First-principles data

* underdense amorphous InGaZnO4 of density 4.75 g/cm³, O atom (of those within 4 Å) whose 1s level changes most at an O vacancy (charge +2): HSE06 on r2SCAN geometries (remark: such values missed their lab check; a learned potential made the glass; some sites aren't minima in HSE06; some sites include a lasting rearrangement of the glass) mean abs(C_Q) of ¹⁷O over 31 sites 4.72 MHz, smallest absolute ¹⁷O NQCC (C_Q) of 31 oxygen sites 1.72 MHz, unsigned ¹⁷O QCC (C_Q), max. over 31 sites 6.92 MHz, 1σ variation over 31 sites in the unsigned ¹⁷O NMR quadrupolar coupling C_Q 1.62 MHz, mean abs(C_Q) of ¹⁷O bonded to 2 Ga and 1 Zn (3 sites) 5.09 MHz, mean abs(C_Q) of ¹⁷O bonded to 2 In and 1 Ga (4 sites) 5.31 MHz